First-principles data

Calculations on a two-dimensional structure of ILiO₄ (I4₁/a, No. 88) (5-layer) with PBEsol+D3 yield an IP of 8.00 eV.